Calculated properties

Task: estimate the MACE-MPA-0 (machine-learned potential) result for TaNbCo (#125).
Answer: energy of formation -0.2 eV/atom

Q: What does rev-vdW-DF2 give for ordered GaTe0.5S0.5 (#156) (ordered, space group P3m1, 17% unlike pairs)?
A: The energy of formation is -0.5 eV/atom.

Q: What does BEEF-vdW give for Ag4Au5Zn (#10) (remark: doubtful: it includes the strain energy of another functional's geometry)?
A: The energy of formation is -0.1 eV/atom.

Q: What does GGA-PBEsol give for Mg3WPt12 (#123)?
A: The energy of formation is -0.5 eV/atom.

Q: What does rVV10 give for AgSnBi (#107)?
A: The energy of formation is 0.1 eV/atom.

Q: What does MS2 give for Nb2Rh2AlSb (I-42d) (remark: doubtful: it includes the strain energy of another functional's geometry)?
A: The energy of formation is -0.5 eV/atom.

Q: What does HSE give for Sr6AsP2At3 (#12) (ordered, space group C2/m, 33% unlike pairs)?
A: The energy of formation is -1.6 eV/atom.

Task: estimate the r²SCAN result for CeScNi2Bi2 (#115) (remark: doubtful: it includes the strain energy of another functional's geometry).
Answer: energy of formation -0.7 eV/atom

Q: What does GGA-PBEsol give for Cr2Pt2AgAu3 (Fmmm)?
A: The energy of formation is 0.0 eV/atom.

Task: estimate the RPA@r²SCAN result for AlAsSiS (#156).
Answer: energy of formation -0.6 eV/atom

Task: estimate the PET-OMat-S (machine-learned potential) result for HfIrSn (#62).
Answer: energy of formation -0.5 eV/atom

Task: estimate the GGA-PBEsol result for In3AlP2Sb2 (#38).
Answer: energy of formation -0.1 eV/atom

Q: What does MACE-MPA-0 (machine-learned potential) give for NaAlSnPbO6 (R3)?
A: The energy of formation is -1.9 eV/atom.

Task: estimate the LDA result for Cu7Al (#139) (remark: doubtful: it includes the strain energy of another functional's geometry).
Answer: energy of formation -0.1 eV/atom

Task: estimate the HSE result for LaOsAl4 (#51) (remark: doubtful: it includes the strain energy of another functional's geometry).
Answer: energy of formation -0.6 eV/atom

Task: estimate the GGA-PBEsol result for LiHfIrGe (#216).
Answer: energy of formation -0.8 eV/atom